r2SCAN+U gives Mn2MoO5 (space group No. 141) a D_calc of 4.18 g/cm^3.
r2SCAN predicts that CeReC2 (space group No. 62) has a D_calc of 11.08 g/cm^3, an atomisation energy per atom of 6.91 eV per atom and a density of states at the Fermi level of 0.667 per eV per atom.
Experimentally, Ge2As2Te5 (P-3m1) has a density of 6.3 g/cm³ (trigonal, X-ray density). r2SCAN+D4 gives Ge2As2Te5 (space group No. 164) a D_calc of 6.06 g/cm^3, a decomposition energy (negative if stable) of 18 meV per atom and a density of states at the Fermi level of 0.06 per eV per atom.
r2SCAN predicts that Na2Au3In (space group No. 194) has a D_calc of 9.83 g/cm^3, a decomposition energy (negative if stable) of 34 meV per atom, an atomisation energy per atom of 2.83 eV per atom and a density of states at the Fermi level of 0.32 per eV per atom.
r2SCAN predicts that VIrPt2 (space group P4/mmm) has a D_calc of 18.23 g/cm^3, a decomposition energy (negative if stable) of 60 meV per atom, an atomisation energy per atom of 6.26 eV per atom and a density of states at the Fermi level of 0.93 per eV per atom.
r2SCAN predicts that NaHfOsH6 (space group F-43m) has a D_calc of 8.66 g/cm^3, a decomposition energy (negative if stable) of 63 meV per atom, an atomisation energy per atom of 3.56 eV per atom and a density of states at the Fermi level of 0.34 per eV per atom.
r2SCAN predicts that K8GdBi (space group P4/nmm) has a D_calc of 1.71 g/cm^3, a decomposition energy (negative if stable) of 38 meV per atom, an atomisation energy per atom of 1.50 eV per atom and a density of states at the Fermi level of 0.56 per eV per atom.
PBE predicts that PbPdO2 (space group No. 74) (without spin polarization) has a D_calc of 9.11 g/cm^3, an atomisation energy per atom of 4.02 eV per atom and a density of states at the Fermi level of 0.05 per eV per atom.
r2SCAN predicts that UCoC2 (space group P4/nmm) has a D_calc of 12.06 g/cm^3, an atomisation energy per atom of 6.52 eV per atom and a density of states at the Fermi level of 0.58 per eV per atom.
Experiment gives AgInSnS4 (cubic, Fd-3m) a density of 4.91 g/cm³. r2SCAN+rVV10 predicts that AgInSnS4 (space group No. 82) has a D_calc of 4.40 g/cm^3, a decomposition energy (negative if stable) of 72 meV per atom and an atomisation energy per atom of 3.58 eV per atom.
r2SCAN+rVV10 gives La2SnBr2 (space group No. 166) a D_calc of 5.18 g/cm^3, a decomposition energy (negative if stable) of 24 meV per atom and an atomisation energy per atom of 4.63 eV per atom.
r2SCAN gives TaOs4Ir3 (space group P-6m2) a D_calc of 21.79 g/cm^3, a decomposition energy (negative if stable) of 156 meV per atom, an atomisation energy per atom of 7.95 eV per atom and a density of states at the Fermi level of 0.56 per eV per atom.
r2SCAN+rVV10 gives La3I5 (space group No. 12) a D_calc of 5.80 g/cm^3, a decomposition energy (negative if stable) of 53 meV per atom, an atomisation energy per atom of 4.00 eV per atom and a density of states at the Fermi level of 0.52 per eV per atom.
r2SCAN gives Sr3N2 (space group No. 164) a D_calc of 3.85 g/cm^3, a decomposition energy (negative if stable) of 88 meV per atom, an atomisation energy per atom of 3.59 eV per atom and a density of states at the Fermi level of 0.33 per eV per atom.
r2SCAN+rVV10 predicts that Rb2Hg3Se4 (space group No. 72) has a D_calc of 6.64 g/cm^3, a decomposition energy (negative if stable) of -44 meV per atom and an atomisation energy per atom of 2.35 eV per atom.
In experiments on LiMnP (LiMnP type, P4/nmm), the density is 3.05 g/cm³ (measured density). r2SCAN+rVV10 predicts that LiMnP (space group No. 74) has a D_calc of 3.22 g/cm^3, a decomposition energy (negative if stable) of 24 meV per atom and an atomisation energy per atom of 3.61 eV per atom.
r2SCAN+rVV10 predicts that Cs4BiZnCl3 (space group No. 156) has a D_calc of 4.21 g/cm^3, a decomposition energy (negative if stable) of 31 meV per atom, an atomisation energy per atom of 2.91 eV per atom and a density of states at the Fermi level of 0.01 per eV per atom.
r2SCAN predicts that Mg2VF6 (space group No. 136) has a D_calc of 3.47 g/cm^3, a decomposition energy (negative if stable) of 4 meV per atom and an atomisation energy per atom of 5.05 eV per atom.
r2SCAN predicts that ZnMoN2 (space group No. 160) has a D_calc of 7.63 g/cm^3, a decomposition energy (negative if stable) of 26 meV per atom and an atomisation energy per atom of 4.58 eV per atom.
r2SCAN+rVV10 gives CsGaI4 (space group No. 216) a D_calc of 3.13 g/cm^3, a decomposition energy (negative if stable) of 137 meV per atom and an atomisation energy per atom of 2.51 eV per atom.
r2SCAN gives ThHfPt2 (space group No. 62) (without spin polarization) a D_calc of 15.43 g/cm^3, an atomisation energy per atom of 7.15 eV per atom and a density of states at the Fermi level of 0.568 per eV per atom.
r2SCAN+U predicts that Mo3O6(PO4)2 (space group No. 5) has a D_calc of 3.46 g/cm^3 and a decomposition energy (negative if stable) of 42 meV per atom.
r2SCAN gives Heusler Co2MnGa a D_calc of 8.80 g/cm^3, an atomisation energy per atom of 4.10 eV per atom and a density of states at the Fermi level of 0.60 per eV per atom.
r2SCAN predicts that LiMgMn2S4 (space group No. 74) has a D_calc of 3.29 g/cm^3, a decomposition energy (negative if stable) of 35 meV per atom, an atomisation energy per atom of 3.94 eV per atom and a density of states at the Fermi level of 0.23 per eV per atom.
r2SCAN+rVV10 gives CdB2O4 (space group No. 15) a D_calc of 4.52 g/cm^3, a decomposition energy (negative if stable) of 51 meV per atom and an atomisation energy per atom of 5.87 eV per atom.
r2SCAN+U predicts that K3MnF6 (space group No. 14) has a D_calc of 2.88 g/cm^3 and a decomposition energy (negative if stable) of -8 meV per atom.
r2SCAN+rVV10 gives SrNbO2N (space group No. 46) a D_calc of 5.65 g/cm^3, a decomposition energy (negative if stable) of -38 meV per atom and an atomisation energy per atom of 6.46 eV per atom.
r2SCAN gives InTiF6 (space group No. 74) a D_calc of 2.90 g/cm^3, a decomposition energy (negative if stable) of 34 meV per atom and an atomisation energy per atom of 4.74 eV per atom.
Measurements on CsSnCl3 (monoclinic, P21/c) find a density of 3.45 g/cm³ (single crystal, directly measured density). r2SCAN+rVV10 predicts that CsSnCl3 (space group No. 62) (without spin polarization) has a D_calc of 3.56 g/cm^3 and an atomisation energy per atom of 3.34 eV per atom.
r2SCAN+rVV10 gives Sc2GeF8 (space group Pm) a D_calc of 2.91 g/cm^3, a decomposition energy (negative if stable) of 45 meV per atom and an atomisation energy per atom of 5.46 eV per atom.
r2SCAN predicts that Na2TiO2 (space group No. 164) has a D_calc of 3.00 g/cm^3, an atomisation energy per atom of 4.58 eV per atom and a density of states at the Fermi level of 0.336 per eV per atom.
r2SCAN+rVV10 predicts that Bi2Th3Te5 (space group No. 217) has a D_calc of 8.71 g/cm^3, a decomposition energy (negative if stable) of 309 meV per atom, an atomisation energy per atom of 4.54 eV per atom and a density of states at the Fermi level of 0.91 per eV per atom.